First-principles data

Q: What does r²SCAN give for the (001) face of monoclinic Hf₄NO (P2₁/c, no. 14) (t_film = 14.0 Å)?
A: The WF is 3.87 eV.

Task: estimate the GGA-PBEsol result for the (010) face of monoclinic Cd₂ZnS₂Te (Cm, no. 8) (t_film = 8.3 Å).
Answer: ionization energy 5.68 eV

Q: What does r²SCAN give for the (112̄0) face of trigonal In₂AlNAs₂ (P3m1, no. 156) (t_film = 7.9 Å)?
A: The average nearest-neighbour interatomic distance is 2.283 Å, the extent of the slab's atomic coordinates along the surface normal is 7.107 Å and the minimum atomic pair distance r_min is 2.082 Å.

Q: What does HSE06 give for the (001) face of tetragonal Sc₂IrO₆ (P4₂/mnm, no. 136) (t_film = 18.7 Å)?
A: The WF is 3.95 eV.

Q: What does PBEsol+D3(BJ) give for a neutral O vacancy (site 3 of 8) in monoclinic Sr₃CaSn₄O₁₂ (Pm, no. 6) (40-atom simulation cell) (remark: doubtful)?
A: The calculated largest gap near EF is 1.054 eV.

Q: What does HSE06 give for the (110) surface of CrCo5Ga4 (P4/mmm) (4.0 Å film)?
A: The N(E) within ~0.2 eV of EF is 0.269 states/eV per atom, the DOS spin polarization near EF is 8.82 % and the maximum spin magnetic moment on a single atom is 2.102 Bohr magnetons.

Q: What does rMS-RPBEl give for a Rh substitutional on Co in cubic Laves phase NbCo₂ (1-in-16 replacement)?
A: The N(E) within ~0.4 eV of EF is 1.427 states/eV per atom.

Q: What does v2-sregTM give for a (100) film of Ni2InSn2 (about 9 Å thick ({100} on the underlying tetragonal axes), with Bi for the outermost Sn)?
A: The WF is 4.10 eV.